Sc3Ni2Ga (space group P4/mmm), Cu substituting for Ni, 1 in 8
functional: r2SCAN+rVV10
density of electronic states g(E) within roughly 0.4 eV on either side of the Fermi level: 0.596 states/eV per atom

GaSF (space group R3m)
functional: r2SCAN meta-GGA
theoretical Eg: 3.88 eV

Zr3VMo2Ge4 (space group Amm2)
functional: PET-OMat-S (machine-learned potential)
E_f: -0.52 eV per atom

SrCo2Ga2 (space group P4/nmm, tetragonal)
functional: GGA-PBEsol
a: 4.164 Å
unit cell dimension c: 9.723 Å
mass density: 6.795 g/cm3
mean NN distance: 2.541 Å
minimum interatomic distance: 2.381 Å